First-principles data

According to r2SCAN+rVV10 with HSE06 band edges, the SiC₂N₄(100) [Pn3̄m]/KBr(100) [Fm3̄m] interface has a valence band lineup (SiC₂N₄ measured from KBr) of -0.149 eV and a conduction band lineup (SiC₂N₄ measured from KBr) of -0.102 eV.